formula  space group  case  functional  remark  energy per atom referenced to the Cm atomic arrangement [meV per atom]
trigonal W3Mo5N8  P-3m1, no. 164  -  PBEsol  doubtful: it includes the strain energy of another functional's geometry  -1.669
triclinic Ga4PAs2Sb  P1, no. 1  P1 order with 80% unlike pairs  HSE06+D3(BJ)  doubtful: it includes the strain energy of another functional's geometry  -4.574
triclinic SnC8Si  P1, no. 1  P1 order with 60% unlike pairs  GFN1-xTB (tight binding)  -  26.86
Ge2BiSbTe5  P1  P1 order with 33% unlike pairs  HSE06  doubtful: it includes the strain energy of another functional's geometry  5.064